Computed values

Q: What does r2SCAN meta-GGA give for an unsupported 1.1-nm-thick nanosheet with (100) faces, made of CuAl2 (I4/mcm, no. 140) (11 atomic layers, symmetric Al termination, as-cut d_12 = 1.09 Å to the subsurface Al layer) (remark: this method missed its lab check on elements' work functions)?
A: The workfunction ϕ is 4.51 eV.

Task: estimate the rev-vdW-DF2 result for NO adlayer on the Co/Si-terminated CoSi(100) surface (slab cell with a surface area of 1.17 nm²) (remark: a forced packing, past saturation).
Answer: surface work function at 15.4 adsorbates/nm² 6.34 eV and mean atoms-in-molecules (Bader) net charge per adsorbate at 15.4 per square nanometre -0.50 e

Task: estimate the rev-vdW-DF2 result for Si-terminated HfSi(210) (unit cell with b < c < a) with an adsorbed layer of SiF (slab cell with a surface area of 1.07 nm²) (remark: at best metastable in rev-vdW-DF2).
Answer: surface work function at 0.9 adsorbates/nm² 4.63 eV and mean atoms-in-molecules (Bader) net charge per adsorbate at 0.9 per square nanometre -0.51 e

Q: What does rev-vdW-DF2 give for NO* on Si-terminated tetragonal WSi2(112) (slab cell with a surface area of 1.24 nm²) (remark: the surface itself rearranges; at best metastable in rev-vdW-DF2)?
A: The surface work function at 6.4 adsorbates/nm² is 5.89 eV, the mean atoms-in-molecules (Bader) net charge per adsorbate at 6.4 per square nanometre is -2.13 e, the surface work function at 7.2 adsorbates/nm² is 5.93 eV, the mean atoms-in-molecules (Bader) net charge per adsorbate at 7.2 per square nanometre is -2.14 e, the surface work function at 9.6 adsorbates/nm² is 5.80 eV and the mean atoms-in-molecules (Bader) net charge per adsorbate at 9.6 per square nanometre is -2.14 e.

Q: What does r2SCAN+rVV10 give for a palladium film strained to the in-plane lattice constant of monolayer MoS2 (1-ML overlayer)?
A: The electronic work function (EWF) is 4.87 eV, the shortest interfacial bond length to substrate S is 2.42 Å, the average Bader charge of the first-layer atoms is 0.09 e, the absolute Hirshfeld spin moment per atom of the top layer is 0.00 μB and the d-band centre of the outermost atomic layer, referenced to the Fermi energy is -2.12 eV.

Task: estimate the r2SCAN+rVV10 result for pseudomorphic Co/Al(100) (θ = 3 ML).
Answer: electronic work function (EWF) 4.09 eV, shortest interfacial bond length to substrate Al 2.47 Å, absolute Hirshfeld spin moment per atom of the top layer 2.04 μB and d-band centre of the outermost atomic layer, referenced to the Fermi energy -1.84 eV

Task: estimate the PBEsol on rescaled r2SCAN geometries result for a free-standing 1.52 nm diameter [110] nanowire of RuAl (Pm-3m) (58 atoms per repeat, as Al29Ru29) (remark: this method missed its lab check on elements' work functions).
Answer: workfunction ϕ 4.42 eV

Q: What does rev-vdW-DF2 give for surface-bound OH on the (110) facet of tungsten (slab cell with a surface area of 1.14 nm²)?
A: The surface work function at 0.9 adsorbates/nm² is 4.60 eV, the mean atoms-in-molecules (Bader) net charge per adsorbate at 0.9 per square nanometre is -0.64 e, the surface work function at 3.5 adsorbates/nm² is 4.18 eV, the mean atoms-in-molecules (Bader) net charge per adsorbate at 3.5 per square nanometre is -0.61 e, the surface work function at 5.3 adsorbates/nm² is 4.23 eV and the mean atoms-in-molecules (Bader) net charge per adsorbate at 5.3 per square nanometre is -0.61 e.

Q: What does RPBE on rescaled r2SCAN geometries give for a free-standing 1.15 nm thick (111) film of Al (Fm-3m) (5 atomic layers) (remark: this method missed its lab check on elements' work functions)?
A: The workfunction ϕ is 4.03 eV.

Q: What does r2SCAN+rVV10 give for pseudomorphic Cu/Ti(0001) (1-ML overlayer) (remark: the slab's magnetism may be an artefact)?
A: The electronic work function (EWF) is 3.70 eV, the shortest interfacial bond length to substrate Ti is 2.59 Å, the absolute Hirshfeld spin moment per atom of the top layer is 0.00 μB and the d-band centre of the outermost atomic layer, referenced to the Fermi energy is -2.87 eV.

Q: What does PBEsol on rescaled r2SCAN geometries give for a freestanding [2-1-10]-oriented nanowire, 0.79 nm in diameter, of VSi2 (P6_222, no. 180) (18-atom V6Si12 repeat unit) (remark: this method missed its lab check on elements' work functions; partly reconstructed from the ideal cut)?
A: The workfunction ϕ is 4.64 eV.

Q: What does rev-vdW-DF2 give for an adlayer of RuCp on Ru/Si-terminated CsCl-type RuSi(110) (1.7 nm² cell) (remark: a forced packing, past saturation)?
A: The surface work function at 4.7 adsorbates/nm² is 3.92 eV and the mean atoms-in-molecules (Bader) net charge per adsorbate at 4.7 per square nanometre is -0.22 e.